{"compound": "4H-SiC", "space_group": "P63mc", "system": "vanadium (V, which isn't a vacancy) on Si's site next to interstitial F, 4H polytype, charge -2, spin 1, on the hexagonal site of Si, about Cs symmetry, nucleus: C with 3 Si at 1.83 to 1.84 Å and 1 V at 2.03 Å, 2.03 Å from the atom with the most spin", "method": "HSE06", "A(¹³C) principal value (smallest in magnitude) [MHz]": -9.52, "¹³C hyperfine principal value A_2 (intermediate in magnitude) [MHz]": -12.5, "largest-magnitude principal value of the ¹³C hyperfine tensor [MHz]": -12.7, "part of the ¹³C hyperfine constant a_iso due to core-electron spin polarization [MHz]": 1.28}
{"compound": "C", "space_group": "Fd-3m", "system": "Se on C's site, charge +1, spin 1/2, about Cs symmetry, nucleus: C with 4 C at 1.52 to 1.56 Å, 2.46 Å from the atom with the most spin", "method": "HSE06", "A(¹³C) principal value (smallest in magnitude) [MHz]": 40.8, "¹³C hyperfine principal value A_2 (intermediate in magnitude) [MHz]": 41.1, "largest-magnitude principal value of the ¹³C hyperfine tensor [MHz]": 43.3, "part of the ¹³C hyperfine constant a_iso due to core-electron spin polarization [MHz]": 1.59}
{"compound": "m-zirconium(IV) oxide", "system": "defect pair of a substitutional C impurity at the O site and a substitutional C impurity at the O site, charge +1, spin 1/2, on the O site with 3 Zr at a mean 2.09 Å and the O site with 3 Zr at a mean 2.09 Å, about C1 symmetry, nucleus: C with 1 C at 1.29 Å and 3 Zr at 2.33 to 2.67 Å, part of the defect and with the most spin", "method": "HSE06", "A(¹³C) principal value (smallest in magnitude) [MHz]": -19.2, "¹³C hyperfine principal value A_2 (intermediate in magnitude) [MHz]": -22.5, "largest-magnitude principal value of the ¹³C hyperfine tensor [MHz]": 37.3, "part of the ¹³C hyperfine constant a_iso due to core-electron spin polarization [MHz]": -19.1}